First-principles data

| Compound | Symmetry | Case | Functional | Volume per atom [Å³/atom] |
|---|---|---|---|---|
| Ba2O6SnTi | P4/mmm | at 8 gigapascals | DFT-PBE | 13.2 |